* aqueous half-reaction [AsO3(OH)]²⁻ + 2 H⁺ + 2 e⁻ ⇌ [AsO2(OH)]²⁻ + H2O: r²SCAN-D4/SMD//B3LYP-D4 with no outer waters (remark: the same calculation in ωB97M-V/SMD missed its lab check; the method's mean absolute error on like measurements is 0.26 V) standard reduction potential vs SHE -0.02 V
* the aqueous half-reaction [Fe(OH)2(H2O)4]⁺ + e⁻ ⇌ [Fe(OH)2(H2O)3] + H2O: PBE0-D3(BJ)/SMD//B3LYP-D4 with no outer waters and a literature proton hydration energy (remark: the same calculation in ωB97M-V/SMD missed its lab check; the method's mean absolute error on like measurements is 0.38 V) standard reduction potential vs SHE 0.21 V
* aqueous half-reaction [RuO2F3(H2O)]⁻ + 2 H⁺ + 2 e⁻ ⇌ [RuF3(OH)2(H2O)]⁻: ωB97M-V/SMD//B3LYP-D4 with 12 explicit outer waters (remark: the method's mean absolute error on like measurements is 0.19 V) standard reduction potential vs SHE 1.61 V
* aqueous half-reaction [SeO3(OH)]⁻ + 2 H⁺ + 2 e⁻ ⇌ [SeO2(OH)]⁻ + H2O: DLPNO-CCSD(T)/CBS//B3LYP-D4 plus ωB97M-V/SMD solvation with no outer waters (remark: the same calculation in ωB97M-V/SMD missed its lab check; the method's mean absolute error on like measurements is 0.29 V) standard reduction potential vs SHE 1.01 V
* aqueous half-reaction [Fe(OH)3(H2O)3] + H⁺ + e⁻ ⇌ [Fe(OH)2(H2O)4]: ωB97M-V/SMD//B3LYP-D4 with 12 explicit outer waters (remark: the method's mean absolute error on like measurements is 0.19 V) standard reduction potential vs SHE 0.74 V
* aqueous half-reaction [RuF(OH)3(H2O)2] + e⁻ ⇌ [RuF(OH)3(H2O)2]⁻: ωB97M-V/SMD//B3LYP-D4 with no outer waters and a literature proton hydration energy (remark: this method missed its lab check; the method's mean absolute error on like measurements is 0.49 V) standard reduction potential vs SHE 0.17 V
* aqueous half-reaction [MoOCl(OH)3(H2O)]⁻ + e⁻ ⇌ [MoCl(OH)5]²⁻: r²SCAN-D4/SMD//B3LYP-D4 with no outer waters and a literature proton hydration energy (remark: the same calculation in ωB97M-V/SMD missed its lab check; the method's mean absolute error on like measurements is 0.26 V) standard reduction potential vs SHE -1.42 V
* aqueous half-reaction [CuO(H2O)4]⁺ + e⁻ ⇌ [Cu(OH)2(H2O)3]: PBE0-D3(BJ)/SMD//B3LYP-D4 with no outer waters and a literature proton hydration energy (remark: the same calculation in ωB97M-V/SMD missed its lab check; the method's mean absolute error on like measurements is 0.38 V) standard reduction potential vs SHE 1.76 V
* the aqueous half-reaction [Ir(NH3)4(H2O)2]⁴⁺ + e⁻ ⇌ [Ir(NH3)4(H2O)2]³⁺: LC-ωPBE-D3(BJ)/SMD//B3LYP-D4 with no outer waters and a literature proton hydration energy (remark: the same calculation in ωB97M-V/SMD missed its lab check; the method's mean absolute error on like measurements is 0.44 V) standard reduction potential vs SHE 2.82 V
* the aqueous half-reaction [RuO2F2(H2O)] + H2O + 2 H⁺ + 2 e⁻ ⇌ [RuF2(OH)2(H2O)2]: ωB97M-V/C-PCM//B3LYP-D4 with no outer waters (remark: the same calculation in ωB97M-V/SMD missed its lab check) standard reduction potential vs SHE 1.49 V
* aqueous half-reaction [WO2(OH)2(H2O)2] + H⁺ + e⁻ ⇌ [WO(OH)3(H2O)2]: ωB97M-V/SMD//B3LYP-D4 with no outer waters (remark: this method missed its lab check; the method's mean absolute error on like measurements is 0.49 V) standard reduction potential vs SHE -0.49 V
* aqueous half-reaction [SnF3(OH)(H2O)2] + 2 e⁻ ⇌ [SnF3(OH)]²⁻ + 2 H2O: DLPNO-CCSD(T)/CBS//B3LYP-D4 plus ωB97M-V/SMD solvation with no outer waters and a literature proton hydration energy (remark: the same calculation in ωB97M-V/SMD missed its lab check; the method's mean absolute error on like measurements is 0.29 V) standard reduction potential vs SHE -0.42 V
* the aqueous half-reaction [Mn(HO2)2(H2O2)(OH)(H2O)2] + e⁻ ⇌ [Mn(HO2)3(H2O)3]⁻, ligand, in any protonation state: peroxide: LC-ωPBE-D3(BJ)/SMD//B3LYP-D4 with no outer waters and a literature proton hydration energy (remark: the same calculation in ωB97M-V/SMD missed its lab check; the method's mean absolute error on like measurements is 0.44 V) standard reduction potential vs SHE -0.25 V
* aqueous-phase redox equilibrium [Sb(OH)6]⁻ + 2 e⁻ + 2 H⁺ ⇌ [Sb(OH)4]⁻ + 2 H2O: PBE0-D3(BJ)/SMD//B3LYP-D4 with no outer waters (remark: the same calculation in ωB97M-V/SMD missed its lab check; the method's mean absolute error on like measurements is 0.38 V) standard reduction potential vs SHE 0.39 V
* aqueous [RuF2(H2O)4]⁺/[RuF2(H2O)4] redox couple: PBE0-D3(BJ)/SMD//B3LYP-D4 with no outer waters and a literature proton hydration energy (remark: the same calculation in ωB97M-V/SMD missed its lab check; the method's mean absolute error on like measurements is 0.38 V) standard reduction potential vs SHE -0.49 V
* half-cell reaction [Ti(OH)3(H2O)3]⁺ + H⁺ + e⁻ → [Ti(OH)2(H2O)4]⁺ in water: ωB97M-V/C-PCM//B3LYP-D4 with no outer waters (remark: the same calculation in ωB97M-V/SMD missed its lab check) standard reduction potential vs SHE -0.06 V
* aqueous half-reaction [Fe(C4H4O6)(H2O)4]⁺ + e⁻ ⇌ [Fe(C4H4O6)(H2O)3] + H2O, ligand, in any protonation state: L-tartrate: PBE0-D3(BJ)/SMD//B3LYP-D4 with 12 explicit outer waters (remark: the method's mean absolute error on like measurements is 0.19 V) standard reduction potential vs SHE 0.85 V
* the aqueous half-reaction [RuF4(H2O)2]⁻ + e⁻ ⇌ [RuF4(H2O)2]²⁻: ωB97M-V/SMD//B3LYP-D4 with no outer waters and a literature proton hydration energy (remark: this method missed its lab check; the method's mean absolute error on like measurements is 0.49 V) standard reduction potential vs SHE -1.14 V
* aqueous half-reaction [MnF4(H2O)2]⁻ + e⁻ ⇌ [MnF4]²⁻ + 2 H2O: ωB97M-V/C-PCM//B3LYP-D4 with no outer waters and a literature proton hydration energy (remark: the same calculation in ωB97M-V/SMD missed its lab check) standard reduction potential vs SHE 0.11 V
* the aqueous half-reaction [Ni(OH)3(H2O)3] + H⁺ + e⁻ ⇌ [Ni(OH)2(H2O)4]: ωB97M-V/SMD//B3LYP-D4 with 12 explicit outer waters (remark: the method's mean absolute error on like measurements is 0.19 V) standard reduction potential vs SHE 2.12 V
* aqueous half-reaction [Mo(OH)4(H2O)2] + H⁺ + e⁻ ⇌ [Mo(OH)3(H2O)3]: r²SCAN-D4/SMD//B3LYP-D4 with 12 explicit outer waters (remark: the method's mean absolute error on like measurements is 0.30 V) standard reduction potential vs SHE -0.42 V
* aqueous [Fe(CN)2(H2O)4]⁺/[Fe(CN)2(H2O)4] redox couple, ligand, in any protonation state: cyanide: r²SCAN-D4/SMD//B3LYP-D4 with no outer waters and a literature proton hydration energy (remark: the same calculation in ωB97M-V/SMD missed its lab check; the method's mean absolute error on like measurements is 0.26 V) standard reduction potential vs SHE 0.79 V
* aqueous half-reaction [Cu(N2H4)(H2O)5]²⁺ + e⁻ ⇌ [Cu(N2H4)(H2O)3]⁺ + 2 H2O, ligand, in any protonation state: hydrazine: ωB97M-V/SMD//B3LYP-D4 with 12 explicit outer waters (remark: the method's mean absolute error on like measurements is 0.19 V) standard reduction potential vs SHE 0.28 V
* aqueous half-reaction [MoOCl2(OH)2(H2O)]⁻ + e⁻ ⇌ [MoCl2(OH)4]²⁻: ωB97M-V/SMD//B3LYP-D4 with 12 explicit outer waters (remark: the method's mean absolute error on like measurements is 0.19 V) standard reduction potential vs SHE -0.37 V